First-principles data

At the r²SCAN+rVV10 level, a surface Hf atom (bonded to 6 O and H; 1.6 Å below the adsorbate-free surface's top heavy atom; one of 2 alike) beside intact adsorbed SiH3(NiPr2) on OH-terminated m-HfO2(-111) (terminal OH: 2.3 nm⁻², bridging OH: 2.3 nm⁻²) (coverage 0.76 × 10¹⁴ cm⁻²) shows a shortest bond length Hf-O of 2.00 Å, a longest bond length Hf-O of 2.29 Å and a bond length Hf-H of 2.06 Å.